cubic AuCu₂Pt (space group F-43m, no. 216) by SevenNet-l3i5 (machine-learned potential) (remark: without LO-TO splitting) => highest zone-center phonon 145 cm-1
orthorhombic TaNbN₂ (space group Imm2, no. 44) by DFT (PBEsol) (remark: without LO-TO splitting) => highest zone-center phonon 598 cm-1
tetragonal Ti₂Rh₅Co₂Al₅ (space group P4mm, no. 99) by SevenNet-l3i5 (machine-learned potential) (remark: without LO-TO splitting) => highest zone-center phonon 377 cm-1
cubic Rb₄Br₃Cl (space group Im-3m, no. 229), using the Cs₄Br₃Cl cell parameters by DFT (PBEsol) (remark: without LO-TO splitting) => highest zone-center phonon 77 cm-1
trigonal Ge₃Sn (space group P-3m1, no. 164), +1.6% equibiaxial strain in (0001), other strain components zero by DFT (PBE) (remark: without LO-TO splitting) => highest zone-center phonon 256 cm-1
orthorhombic Ba₃HfTi₂O₉ (space group Cmmm, no. 65) by MACE-MPA-0 (machine-learned potential) (remark: without LO-TO splitting) => highest zone-center phonon 743 cm-1
monoclinic Cu₂InScO₄ (space group C2/m, no. 12) by MACE-MPA-0 (machine-learned potential) (remark: without LO-TO splitting) => highest zone-center phonon 635 cm-1
rhombohedral AlGaN₂ (space group R-3m, no. 166), using the ScGaN₂ cell parameters by r2SCAN meta-GGA (remark: without LO-TO splitting) => highest zone-center phonon 574 cm-1
cubic KEuHfCrO₆ (space group F-43m, no. 216) by PET-OMat-S (machine-learned potential) (remark: without LO-TO splitting) => highest zone-center phonon 787 cm-1
tetragonal InAuO (space group P4/mmm, no. 123) by DFT (PBEsol) (remark: without LO-TO splitting) => highest zone-center phonon 271 cm-1
1T-NbSe₂ by GFN1-xTB (tight binding) (remark: without LO-TO splitting) => highest zone-center phonon 276 cm-1
cubic CaTiO3 (space group Pm-3m), at 6 GPa by DFT-LDA (remark: without LO-TO splitting) => highest zone-center phonon 666 cm-1
1T-TiS₂, +2% equibiaxial strain in (0001), other strain components zero by DFT-LDA (remark: without LO-TO splitting) => highest zone-center phonon 368 cm-1
orthorhombic Cd₃F₂Br₂Cl₂ (space group Fmmm, no. 69) by r2SCAN meta-GGA (remark: without LO-TO splitting) => highest zone-center phonon 501 cm-1
cubic Mg₄OsN₄ (space group P-43m, no. 215) by PET-OMat-S (machine-learned potential) (remark: without LO-TO splitting) => highest zone-center phonon 578 cm-1
Rb2NiF6 (space group Fm-3m) by DFT (PBE) (remark: without LO-TO splitting) => highest zone-center phonon 599 cm-1